formula, symmetry, case, theory, remark, frequency of the lowest Γ-point optical mode (negative values denote imaginary frequencies) [cm^-1]
half-Heusler LuNiBi, F-43m, -1.5% biaxial strain in the (001) plane, DFT-r2SCAN, -, 129.4
TaNbS5, Pmn2_1, -, MACE-MPA-0+D3(BJ) (machine-learned potential), doubtful: it relaxed to a cell whose proportions differ from the given one's by over 8%, 24.57